| Compound | Symmetry | Theory | Remark | Energy difference ΔE with respect to the Pn-3m ordered configuration [meV/atom] |
|---|---|---|---|---|
| PbSn₃Au₂ | P-4m2 | GAM | - | -4.396 |
| Ga₃ZnAu₂ | P-4m2 | PBEsol | doubtful | -0.268 |